{"compound": "KFeF4", "space_group": "Pnma", "method": "r2SCAN+U", "hole effective mass along the c axis [m0]": 3.4, "a-axis hole effective mass [m0]": 6.3, "mh* (∥ b) [m0]": 9.6}